Computed values

crystal & symmetry & system & method & remark & result \\
\hline
CuBe$_2$GaS$_4$ & I$\bar{4}$2m & temperature: 300, mass of: S, mass: 33.0 & Boltzmann equation in r²SCAN, with S's mass set to 33 & - & average lattice thermal conductivity at room temperature (BTE, r2SCAN) with the atomic mass of one element changed 20.16 W m-1 K-1; largest eigenvalue of κ$_{lat}$ (r2SCAN, phonon BTE, T = 300 K, one element's mass altered) 21.35 W m-1 K-1; lowest directional κ$_L$ at room temperature (r2SCAN, phonon BTE, mass of one element altered) 17.79 W m-1 K-1; κ$_L$,max/κ$_L$,min at room temperature (r²SCAN, BTE, mass of one element modified) 1.20; isotopically pure average lattice thermal conductivity at room temperature (r2SCAN, BTE, one element's mass changed) 20.61 W m-1 K-1; mean phonon Γ/ω at room temperature (r2SCAN BTE, atomic mass of one species altered) 0.80 % \\
Gd$_5$Y$_3$O$_{12}$ & I2$_1$2$_1$2$_1$ & temperature: 300, grain: 20, mass of: Gd, mass: 88.9 & Boltzmann equation in r²SCAN, with Gd's mass set to 88.9 & without scattering by spins & average lattice thermal conductivity at room temperature (BTE, r2SCAN) with the atomic mass of one element changed 11.56 W m-1 K-1; largest eigenvalue of κ$_{lat}$ (r2SCAN, phonon BTE, T = 300 K, one element's mass altered) 11.69 W m-1 K-1; lowest directional κ$_L$ at room temperature (r2SCAN, phonon BTE, mass of one element altered) 11.43 W m-1 K-1; κ$_L$,max/κ$_L$,min at room temperature (r²SCAN, BTE, mass of one element modified) 1.02; isotopically pure average lattice thermal conductivity at room temperature (r2SCAN, BTE, one element's mass changed) 11.59 W m-1 K-1; a-axis lattice thermal conductivity κ$_{lat}$ at room temperature with mass substitution on one element (r2SCAN, phonon BTE) 11.69 W m-1 K-1 \\
Ca$_3$Pb$_2$Ga$_2$SiO$_{12}$ & I4$_1$/acd & temperature: 300, mass of: Pb, mass: 118.7 & Boltzmann equation in r²SCAN, with Pb's mass set to 118.7 & - & average lattice thermal conductivity at room temperature (BTE, r2SCAN) with the atomic mass of one element changed 3.91 W m-1 K-1; largest eigenvalue of κ$_{lat}$ (r2SCAN, phonon BTE, T = 300 K, one element's mass altered) 4.40 W m-1 K-1; lowest directional κ$_L$ at room temperature (r2SCAN, phonon BTE, mass of one element altered) 3.66 W m-1 K-1; κ$_L$,max/κ$_L$,min at room temperature (r²SCAN, BTE, mass of one element modified) 1.20; isotopically pure average lattice thermal conductivity at room temperature (r2SCAN, BTE, one element's mass changed) 3.92 W m-1 K-1; mean phonon Γ/ω at room temperature (r2SCAN BTE, atomic mass of one species altered) 1.61 % \\
CdIn2S4 & Fd-3m & temperature: 300, mass of: Cd, mass: 200.6 & Boltzmann equation in r²SCAN+rVV10, with Cd's mass set to 200.6 & - & average lattice thermal conductivity at room temperature (BTE, r2SCAN) with the atomic mass of one element changed 5.07 W m-1 K-1; largest eigenvalue of κ$_{lat}$ (r2SCAN, phonon BTE, T = 300 K, one element's mass altered) 5.07 W m-1 K-1; lowest directional κ$_L$ at room temperature (r2SCAN, phonon BTE, mass of one element altered) 5.07 W m-1 K-1; κ$_L$,max/κ$_L$,min at room temperature (r²SCAN, BTE, mass of one element modified) 1.00; isotopically pure average lattice thermal conductivity at room temperature (r2SCAN, BTE, one element's mass changed) 5.11 W m-1 K-1; mean phonon Γ/ω at room temperature (r2SCAN BTE, atomic mass of one species altered) 2.15 % \\
ilmenite-type ZnTiO$_3$ & - & temperature: 300, mass of: Zn, mass: 24.3 & Boltzmann equation in r²SCAN, with Zn's mass set to 24.3 & - & average lattice thermal conductivity at room temperature (BTE, r2SCAN) with the atomic mass of one element changed 7.36 W m-1 K-1; largest eigenvalue of κ$_{lat}$ (r2SCAN, phonon BTE, T = 300 K, one element's mass altered) 7.89 W m-1 K-1; lowest directional κ$_L$ at room temperature (r2SCAN, phonon BTE, mass of one element altered) 6.31 W m-1 K-1; κ$_L$,max/κ$_L$,min at room temperature (r²SCAN, BTE, mass of one element modified) 1.25; isotopically pure average lattice thermal conductivity at room temperature (r2SCAN, BTE, one element's mass changed) 7.40 W m-1 K-1; mean phonon Γ/ω at room temperature (r2SCAN BTE, atomic mass of one species altered) 2.73 % \\
Zn$_2$AlO$_2$N & Cmc2$_1$ & temperature: 300, grain: 20, mass of: Al, mass: 65.4 & Boltzmann equation in r²SCAN, with Al's mass set to 65.4 & - & average lattice thermal conductivity at room temperature (BTE, r2SCAN) with the atomic mass of one element changed 30.80 W m-1 K-1; largest eigenvalue of κ$_{lat}$ (r2SCAN, phonon BTE, T = 300 K, one element's mass altered) 33.25 W m-1 K-1; lowest directional κ$_L$ at room temperature (r2SCAN, phonon BTE, mass of one element altered) 27.63 W m-1 K-1; κ$_L$,max/κ$_L$,min at room temperature (r²SCAN, BTE, mass of one element modified) 1.20; isotopically pure average lattice thermal conductivity at room temperature (r2SCAN, BTE, one element's mass changed) 32.10 W m-1 K-1; mean phonon Γ/ω at room temperature (r2SCAN BTE, atomic mass of one species altered) 1.10 % \\
CaMg5O6 & C2/m & temperature: 300, mass of: Ca, mass: 112.4 & Boltzmann equation in r²SCAN, with Ca's mass set to 112.4 & - & average lattice thermal conductivity at room temperature (BTE, r2SCAN) with the atomic mass of one element changed 9.58 W m-1 K-1; largest eigenvalue of κ$_{lat}$ (r2SCAN, phonon BTE, T = 300 K, one element's mass altered) 10.31 W m-1 K-1; lowest directional κ$_L$ at room temperature (r2SCAN, phonon BTE, mass of one element altered) 8.81 W m-1 K-1; κ$_L$,max/κ$_L$,min at room temperature (r²SCAN, BTE, mass of one element modified) 1.17; isotopically pure average lattice thermal conductivity at room temperature (r2SCAN, BTE, one element's mass changed) 9.83 W m-1 K-1; mean phonon Γ/ω at room temperature (r2SCAN BTE, atomic mass of one species altered) 1.43 % \\
Cs2Mg3Te4 & Ibam & temperature: 300, mass of: Mg, mass: 112.4 & Boltzmann equation in r²SCAN+rVV10, with Mg's mass set to 112.4 & - & average lattice thermal conductivity at room temperature (BTE, r2SCAN) with the atomic mass of one element changed 0.74 W m-1 K-1; largest eigenvalue of κ$_{lat}$ (r2SCAN, phonon BTE, T = 300 K, one element's mass altered) 0.88 W m-1 K-1; lowest directional κ$_L$ at room temperature (r2SCAN, phonon BTE, mass of one element altered) 0.56 W m-1 K-1; κ$_L$,max/κ$_L$,min at room temperature (r²SCAN, BTE, mass of one element modified) 1.57; isotopically pure average lattice thermal conductivity at room temperature (r2SCAN, BTE, one element's mass changed) 0.75 W m-1 K-1; mean phonon Γ/ω at room temperature (r2SCAN BTE, atomic mass of one species altered) 2.05 % \\
CdSnAsP & I2$_1$2$_1$2$_1$ & temperature: 300, mass of: Cd, mass: 76.7 & Boltzmann equation in r²SCAN, with Cd's mass set to 76.7 & - & average lattice thermal conductivity at room temperature (BTE, r2SCAN) with the atomic mass of one element changed 13.22 W m-1 K-1; largest eigenvalue of κ$_{lat}$ (r2SCAN, phonon BTE, T = 300 K, one element's mass altered) 13.83 W m-1 K-1; lowest directional κ$_L$ at room temperature (r2SCAN, phonon BTE, mass of one element altered) 12.65 W m-1 K-1; κ$_L$,max/κ$_L$,min at room temperature (r²SCAN, BTE, mass of one element modified) 1.09; isotopically pure average lattice thermal conductivity at room temperature (r2SCAN, BTE, one element's mass changed) 13.44 W m-1 K-1; mean phonon Γ/ω at room temperature (r2SCAN BTE, atomic mass of one species altered) 1.28 % \\
famatinite-type Cu$_3$SbSe$_4$ & - & temperature: 300, mass of: Se, mass: 127.6 & Boltzmann equation in r²SCAN+rVV10, with Se's mass set to 127.6 & without scattering by electrons & average lattice thermal conductivity at room temperature (BTE, r2SCAN) with the atomic mass of one element changed 5.02 W m-1 K-1; largest eigenvalue of κ$_{lat}$ (r2SCAN, phonon BTE, T = 300 K, one element's mass altered) 5.39 W m-1 K-1; lowest directional κ$_L$ at room temperature (r2SCAN, phonon BTE, mass of one element altered) 4.27 W m-1 K-1; κ$_L$,max/κ$_L$,min at room temperature (r²SCAN, BTE, mass of one element modified) 1.26; isotopically pure average lattice thermal conductivity at room temperature (r2SCAN, BTE, one element's mass changed) 5.09 W m-1 K-1; a-axis lattice thermal conductivity κ$_{lat}$ at room temperature with mass substitution on one element (r2SCAN, phonon BTE) 5.39 W m-1 K-1 \\
monoclinic Cu$_2$SiS$_3$ & Cc & temperature: 300, mass of: Si, mass: 72.6 & Boltzmann equation in r²SCAN, with Si's mass set to 72.6 & - & average lattice thermal conductivity at room temperature (BTE, r2SCAN) with the atomic mass of one element changed 5.28 W m-1 K-1; largest eigenvalue of κ$_{lat}$ (r2SCAN, phonon BTE, T = 300 K, one element's mass altered) 5.79 W m-1 K-1; lowest directional κ$_L$ at room temperature (r2SCAN, phonon BTE, mass of one element altered) 5.02 W m-1 K-1; κ$_L$,max/κ$_L$,min at room temperature (r²SCAN, BTE, mass of one element modified) 1.15; isotopically pure average lattice thermal conductivity at room temperature (r2SCAN, BTE, one element's mass changed) 5.30 W m-1 K-1; mean phonon Γ/ω at room temperature (r2SCAN BTE, atomic mass of one species altered) 3.65 % \\
Ga$_4$GeSb$_2$Te & I$\bar{4}$2m & temperature: 300, mass of: Ga, mass: 27.0 & Boltzmann equation in r²SCAN+rVV10, with Ga's mass set to 27 & - & average lattice thermal conductivity at room temperature (BTE, r2SCAN) with the atomic mass of one element changed 22.29 W m-1 K-1; largest eigenvalue of κ$_{lat}$ (r2SCAN, phonon BTE, T = 300 K, one element's mass altered) 23.27 W m-1 K-1; lowest directional κ$_L$ at room temperature (r2SCAN, phonon BTE, mass of one element altered) 20.33 W m-1 K-1; κ$_L$,max/κ$_L$,min at room temperature (r²SCAN, BTE, mass of one element modified) 1.14; isotopically pure average lattice thermal conductivity at room temperature (r2SCAN, BTE, one element's mass changed) 23.10 W m-1 K-1; mean phonon Γ/ω at room temperature (r2SCAN BTE, atomic mass of one species altered) 0.63 % \\